Simulation summary

Within r2SCAN meta-GGA, Fe3Ge (space group Fm-3m) is found to have a width of the photon-energy interval showing hyperbolic behaviour of 0.00 eV, a C* value in CIELAB colour space of 9, a L* value of 82.1, a red–green coordinate a* of -2, a b* of 9 and a smallest eigenvalue of the plasma frequency tensor of 6.18 eV.
Sc3Ni2Si3 (space group Cmcm) was studied in r2SCAN meta-GGA, where its D_calc equals 4.47 g/cm^3, its energy above the lowest-energy combination of other phases equals -3 meV per atom, its crystal binding energy relative to isolated atoms equals 5.33 eV per atom and its total density of states (TDOS) at EF equals 0.31 per eV per atom.
Sc3AlO (space group Pm-3m) (spin-orbit: if heavy) was studied in r²SCAN with the coupling to phonons, where its Sommerfeld coefficient γ (r2SCAN, SOC-corrected where applicable) equals 10.64 mJ/(mol K²).
ZnAl4As4Se (space group R3m) was studied in r²SCAN+rVV10, where its K0 equals 75 GPa.